First-principles data

When the decomposition of surface-bound N2H4 to surface-bound NH2NH and H on Mo(110) with 12.5 coadsorbed CO per nm² (1.12 nm² of surface per periodic cell) is calculated with rev-vdW-DF2 (remark: this method missed its lab check on clean surfaces' barriers; any barrier to entering the layer is left out), the energy of the transition state relative to the gas-phase reactant is -0.38 eV. We ran optB88-vdW//rev-vdW-DF2 on the reaction Ru(C2H5)Cp(CO)2* → RuCp(CO)2* + C2H5* on Ru(0001) precovered with 5.0 C2H5 per nm² (1.59 nm² cell) (remark: the same calculation in rev-vdW-DF2 missed its lab check on clean surfaces' barriers; the layer rearranges into a higher form than its reference, and a lower one may exist; the search may have missed a lower arrangement of the layer; any barrier to entering the layer is left out) and found that its energy of the transition state relative to the gas-phase reactant is -0.59 eV. We ran RPBE//rev-vdW-DF2 on Ir(acac)3* → Ir(CH3C(O)CC(CH3)O)(acac)2* + H* on Si-modified Ir(211) (Si coverage 2.2 nm⁻²) (1.82 nm² cell, acac: acetylacetonate) (remark: the barrier may be far too high, as the path may not begin at the reactant's lowest pose) and found that its energy of the transition state relative to the gas-phase reactant is 1.40 eV. We ran optB88-vdW//rev-vdW-DF2 on the reaction H2O* → OH* + H* on Rh(211) precovered with 1.7 (EtCp) per nm² (1.78 nm² cell) (remark: the same calculation in rev-vdW-DF2 missed its lab check on clean surfaces' barriers; any barrier to entering the layer is left out) and found that its energy of the transition state relative to the gas-phase reactant is 0.15 eV.